formula	system	method	remark	result
amorphous SiO2 film surface with an areal OH density of 4.1/nm²	reaction O-H* + Ru(acac)2(CO)2 → O-Ru(acac)(CO)2* + Hacac (Ru(acac)2(CO)2 = bis(acetylacetonato)dicarbonylruthenium) at a full inhibitor layer of bis(dimethylamino)dimethylsilane (bound by SiMe2(NMe2)2 + H* → SiC4H12N* + C2H7N; 2.1 per nm²), 1.45 nm² surface unit cell, gas-phase pressure of 10 Pa	transition-state theory on optB88-vdW//r2SCAN+rVV10	not checked against measurements; one patch of a glass that a learned potential made; the slab has a lower form; with estimated vibrations	Arrhenius activation energy of the gaseous product's desorption step, 250 °C 1.17 eV; common logarithm of k_des in s⁻¹ for the volatile product at 250 °C 7.7
W(110) (clean surface)	reaction C11H26NSi* → C8H17* + C3H9NSi* at a full inhibitor layer of (dimethylamino)dimethyl(octyl)silane (bound by SiMe2(nOct)(NMe2) → SiC11H26N* + CH3*; 1.3 per nm²), supercell area of 1.48 nm²	optB88-vdW//r2SCAN+rVV10	r2SCAN+rVV10 missed its lab check on layers' densities and losses; the products may lie far above their lowest places	reaction energy before product desorption 0.03 eV
amorphous HfO2 film surface with an areal OH density of 6.7/nm²	reaction C4H7O2* + H2O → nPrCOOH + OH* at a full inhibitor layer of butanoic acid (bound by nPrCOOH + OH* → C4H7O2* + H2O; 5.0 per nm²), supercell area of 1.19 nm²	r2SCAN+rVV10	one patch of a glass that a learned potential made; the saddle covers only an earlier part of the step; the saddle may be that of another motion; the top comes before the co-reactant splits	QTAIM charge of the reacting H atom at the transition state 0.66 e
beta-Si3N4 (0001) with 6.0 OH and 6.0 NH groups per nm²	(benzene)(1,3-cyclohexadiene)ruthenium adsorbed, supercell area of 1.50 nm²	transition-state theory on rev-vdW-DF2//r2SCAN+rVV10	not checked against measurements; the slab has a lower form	log10(k_des/s⁻¹) for molecular desorption at 150 °C 12.1
clean TiN(100) surface	reaction [C4H9S]* + CCTBA → [C4H9S]Co2(CO)5(C6H10)* + CO (CCTBA = dicobalt hexacarbonyl tert-butylacetylene) at a full inhibitor layer of butanethiol (bound by BuSH → C4H9S* + ½ H2; 5.6 per nm²), less one molecule per cell,, 1.78 nm² surface unit cell, gas-phase pressure of 10 Pa	transition-state theory on r2SCAN+rVV10	not checked against measurements; a structure isn't fully relaxed; from a constrained structure, not a true saddle; its electronic state is in doubt; the final products' energy is unknown; the reference layer relaxed to a lower form; with estimated vibrations	lg(r_net / s⁻¹) per site, competing pathways excluded, T = 150 °C -50.5; lg(r_net / s⁻¹) per site, competing pathways excluded, T = 250 °C -41.3; lg(r_net / s⁻¹) per site, competing pathways excluded, T = 350 °C -35.0
bare Ru(0001)	reaction [C6H15O3Si]* + HfCp2Me2 → Me* + [C6H15O3Si]Hf(C5H5)2Me* (HfCp2Me2 = bis(cyclopentadienyl)dimethylhafnium) at a full inhibitor layer of trimethoxy(propyl)silane (bound by Si(nPr)(OMe)3 → SiC6H15O3* + ½ H2; 1.9 per nm²), less one molecule per cell,, 1.57 nm² cell	optB88-vdW//r2SCAN+rVV10	not checked against measurements	ΔE_rxn (separated reactants → adsorbed products) -0.50 eV
Si(100)-(2×1) with two H per dimer, one on each dimer atom	reaction MoO2Cl2 → MoO2Cl* + Cl* (opening one of the surface's Si-Si bonds), 1.18 nm² surface unit cell, gas-phase pressure of 10 Pa	transition-state theory on HSE06-D3(BJ)//r2SCAN+rVV10	r2SCAN+rVV10 missed its lab check on sticking probabilities; a lower path may exist; a lower, reacted state exists; a spin crossing wasn't calculated; other bonds change too; with estimated vibrations	log10 of the surface reaction rate constant relative to the adsorbed state, k in s⁻¹, T = 250 °C 0.4
Cu(111) (clean surface)	reaction [C6H5N]H* + Ta(NMe2)5 → [C6H5N]Ta(NMe2)4* + HNMe2 (Ta(NMe2)5 = pentakis(dimethylamido)tantalum) at a full inhibitor layer of aniline (bound by aniline → C6H6N* + ½ H2; 5.4 per nm²), 1.48 nm² surface unit cell, gas-phase pressure of 10 Pa	transition-state theory on rev-vdW-DF2//r2SCAN+rVV10	not checked against measurements; a lower path may exist; an inhibitor lifts off the surface, over an unknown barrier; from a constrained structure, not a true saddle; includes a rearrangement of the surface; its electronic state is in doubt; the final products' energy is unknown; with estimated vibrations	lg(r_net / s⁻¹) per site, competing pathways excluded, T = 150 °C -93.3; lg(r_net / s⁻¹) per site, competing pathways excluded, T = 250 °C -75.8; lg(r_net / s⁻¹) per site, competing pathways excluded, T = 350 °C -63.9
Mo(110) (clean surface)	H2 adsorbed on a full inhibitor layer of trimethoxy(phenyl)silane (bound by SiPh(OMe)3 → SiC9H13O3* + ½ H2; 1.3 per nm²), supercell area of 1.54 nm²	r2SCAN+rVV10	this method missed its lab check on layers' densities and losses	adsorption energy for molecular (undissociated) adsorption, negative if favourable -0.38 eV